Calculated properties

Si(100)-(2×1), with one H on each dimer atom, reaction Si-H* + SiMe3(NMe2) → Si-NMe2* + SiHMe3 (ligand's swap with surface hydrogen), 1.18 nm² cell by r2SCAN+rVV10 => d(Si–N) at the TS (bond formed) 1.86 Å, d(Si–H) at the TS (bond formed) 1.60 Å, d(Si–H) at the TS (bond cleaved) 2.13 Å, d(Si–N) at the TS (bond cleaved) 2.18 Å, lower bound on the imaginary vibrational wavenumber of the transition state 168 1/cm